{"formula": "NaBiZr2O6", "sg": "C2/m, monoclinic", "xc": "PBE0", "calculated bandgap [eV]": 5.08}
{"formula": "KMg2Zn2AsO3", "sg": "Amm2, orthorhombic", "xc": "HSE06 hybrid DFT", "calculated bandgap [eV]": 1.37}
{"formula": "ordered Ba0.5Ca0.5Cu2O2", "sg": "I-4m2, tetragonal", "xc": "TPSS", "directionally averaged hole effective mass (harmonic mean) [mₑ]": 3.735}
{"formula": "Bi2O2Se", "sg": "I4/mmm", "xc": "DFT (PBEsol)", "calculated bandgap [eV]": 0.45}
{"formula": "Hf2CoAuSn2", "sg": "R3m", "case": "neutral Hf vacancy (10-fold site), 24-atom cell, from the pure elements", "xc": "DFT (PBE)", "remark": "doubtful: it includes the strain energy of another functional's geometry", "formation enthalpy [eV]": 3.86}
{"formula": "MoSeTe", "sg": "P6_3mc, hexagonal", "xc": "TPSS", "directionally averaged hole effective mass (harmonic mean) [mₑ]": 1.135}
{"formula": "Re3Al", "sg": "Cmcm, orthorhombic", "case": "aluminum-site carbon (C_Al), 1/6 substitution", "xc": "WC", "DOS near EF (about ±0.4 eV) [states/eV per atom]": 0.671}
{"formula": "(001) NiS surface", "sg": "Fm-3m, cubic", "case": "18.6 Å slab", "xc": "DFT (PBE)", "work function φ [eV]": 5.04}
{"formula": "GeBiSbSe4", "sg": "R3m, rhombohedral", "case": "freestanding sheet, 1 monolayer", "xc": "r2SCAN+rVV10", "remark": "doubtful", "conduction band minimum below the vacuum level [eV]": 4.85}
{"formula": "gamma-TiCu", "sg": "P4/nmm", "case": "(100) surface, 6.2 Å film", "xc": "PW91", "work function φ [eV]": 3.06}
{"formula": "WRuO4", "sg": "Cmmm, orthorhombic", "xc": "DFT (PBEsol)", "lattice constant a [Å]": 6.768, "b [Å]": 6.844, "c lattice constant [Å]": 2.783, "density ρ [g cm⁻³]": 8.989, "mean nearest-neighbor separation [Å]": 1.959, "shortest nearest-neighbor distance [Å]": 1.927}
{"formula": "InGaBP3", "sg": "P3m1, trigonal", "xc": "DFT (PBEsol)", "Debye characteristic temperature from elastic data [K]": 409.4}
{"formula": "CuV2O6", "sg": "P-1, triclinic", "xc": "DFT (PBEsol)", "E_f [eV per atom]": -1.96}
{"formula": "(001) PtCu2 surface", "sg": "I4/mmm, tetragonal", "case": "9.8 Å slab", "xc": "MEAM (force field)", "surface energy per unit area [J m⁻²]": 1.18}
{"formula": "(0001) hexagonal Ni3Sn surface", "case": "6.3 Å slab", "xc": "DFT (PBEsol)", "mean nearest-neighbor separation [Å]": 2.526, "slab thickness between the outermost nuclei [Å]": 4.503, "shortest nearest-neighbor distance [Å]": 2.502}
{"formula": "reidite (ZrSiO4)", "sg": "I41/a", "case": "In substituting for Zr, 25% In", "xc": "r2SCAN meta-GGA", "net spin magnetic moment per cell [μ_B]": 1, "maximum local spin moment [μ_B]": 0.085}